Computed values

With r²SCAN, we obtain for MgTa₂B₆ [P6/mmm] a ΔE_f of -0.60 eV/atom. With r²SCAN, we obtain for Co₄VGe [Pmc2₁] (remark: doubtful: the cells may differ in a second way, such as a distortion that only some of them made, so their differences needn't come from the stated change) a net spin moment of 0.36 μB/atom. Calculations on MoCo2Ti [I4/mmm] (at 10 GPa) with r²SCAN yield an average volume per atom of 12.2 Å^3/atom. With r²SCAN, we obtain for PtCu3Al3 [R3m] an average volume per atom of 13.6 Å^3/atom. Calculations on KAgCl₃ [R3̄c] with LDA yield a calculated electronic band gap of 0.00 eV. Calculations on Ca₂MgO₃ [Immm] with GGA-PBEsol yield a ΔE_f of -2.87 eV/atom. With HISS, we obtain for SmHO₂ [P2₁/m] a maximum local spin moment of 4.879 μB. With GGA-PBEsol, we obtain for SrHfS3 [Cmcm] an electron effective mass m* of 0.26 m_e. With MS0, we obtain for Ca₂AuO₂Cl [R3̄m] (-2% biaxial strain in the (0001) plane) an average volume per atom of 18.8 Å^3/atom. Calculations on K₂CuC₂O₆ [Fdd2] with HISS yield a maximum local spin moment of 0.783 μB. With mTASK, we obtain for 4H-tin disulfide [P6₃mc] (+2% uniaxial strain along [11-20], other dimensions held) a median optical transition energy E_med of 7.209 eV. With r²SCAN, we obtain for SrIr₃Al₂ [P6/mmm] a density of 11.27 g/cm^3, an average nearest-neighbour interatomic distance of 2.643 Å, a lattice parameter a of 5.631 Å, a c-axis length of 3.854 Å and an average distance from the Al site to its 6 nearest neighbors of 2.521 Å.